tetragonal C$_{2}$Y (I4/mmm), (100) top surface, current along [010], single crystal with fully diffuse surfaces
functional: r2SCAN + a Boltzmann size-effect model
remark: not checked against measurements; its bulk resistivity comes from a calculation that missed its lab check
film resistivity ρ at t = 5 nm, T = 295 K: 34.5 uOhm cm
film resistivity ρ at t = 10 nm, T = 295 K: 25.7 uOhm cm
film resistivity ρ at t = 20 nm, T = 295 K: 21.3 uOhm cm

Si-terminated fluorite CoSi2(111) roughened by 0.75 monolayer of its own atoms on random lattice sites, mean of 2 samples, cut with its top layer 0.77 Å above the next (Co) layer, 147 Å² surface cell
functional: DFT (r2SCAN)
remark: not checked against measurements
k∥-conserving fraction of electron reflection: 0.36
interband reflection fraction for electrons: 0.57

α-quartz O$_{2}$Si (P3$_{2}$21), vacancy-Li pair (V$_{\mathrm{Si}}$–Li$_{\mathrm{i}}$), charge -2, spin 1/2, about C1 symmetry, nucleus: O with 1 Si at 1.59 Å and 1 Li at 1.86 Å, 2.32 Å from the atom with the most spin
functional: r2SCAN on HSE06 geometries
remark: HSE06, which gave the structure, may spread the hole too far; in a test radical the isotropic part was over 25% off the all-electron value
isotropic ¹⁷O HFCC: -104 MHz
anisotropic ¹⁷O hyperfine coupling constant b (A∥ = a + 2b): -55.7 MHz

O vacancy in a TaC(001)/monoclinic HfO$_{2}$(001)/TaC(001) stack, 6.3 Å from the electrode's outer plane at interface 2, in the monoclinic HfO2, at a site bonded to 3 Hf, 7.5×10¹³ per cm²
functional: DFT (r2SCAN)
remark: one site in one model
defect charge state in electronic equilibrium with the electrode: 0.00 e
Bader electrons gained by the electrode from the defect: 0.00
nearest Hf-Hf distance spanning the vacancy: 3.31 angstrom

the gas-phase dissociative electron attachment e⁻ + C2F5Cl → CF2ClCF2 + F⁻, parent molecule: chloropentafluoroethane
functional: r2SCAN-D4//ωB97X-D3(BJ)
remark: not checked against measurements
thermochemical threshold at 0 K: 1.84 eV

PtAl (P213), free-standing 0.55 nm diameter [100] nanowire, 8 atoms per repeat, as Al4Pt4, 300 K, current along the wire
functional: PBEsol + non-self-consistent spin-orbit coupling on rescaled r2SCAN geometries
remark: not checked against measurements; partly reconstructed from the ideal cut
ballistic conductance for a Fermi level shift of -0.2 eV: 2.24 G₀
ballistic conductance for a Fermi level shift of -0.1 eV: 3.57 G₀
ballistic conductance for a Fermi level shift of +0.1 eV: 3.25 G₀
ballistic conductance for a Fermi level shift of +0.2 eV: 3.89 G₀

amorphous In-Ga-Zn oxide (In:Ga:Zn = 1:1:2), O atom (bonded to 1 In and 2 Ga; 2.60 Å from the defect) at interstitial H (charge +1; as a hydroxyl; nearest metals Ga at 2.4 Å, Zn at 2.5 Å, Ga at 3.2 Å, In at 3.3 Å and In at 3.6 Å)
functional: LAK on r2SCAN geometries
remark: such values missed their lab check; a learned potential made the glass
¹⁷O quadrupolar coupling constant C_Q: 4.53 MHz

interstitial H in amorphous Ga2O3, 180-atom sample no. 5
functional: DD-PBE0
remark: a learned potential made the glass; the activation energy is too high, to judge by measurements; the highest saddle's energy is only estimated
long-range migration barrier from the lowest-energy site, charge state +1: 1.45 eV